Formula & Case & Theory & Remark & ¹⁷O C_Q [MHz] & Electric-field-gradient (EFG) asymmetry η \\
\hline
amorphous InGaZnO$_4$ with a low mass density of 5.53 g cm⁻³ & O atom (bonded to 1 In and 2 Ga at 1.83 to 2.16 Å), pristine, quenched model 4 & DFT (r2SCAN) & such values missed their lab check; a learned potential made the glass & 3.84 & 0.85 \\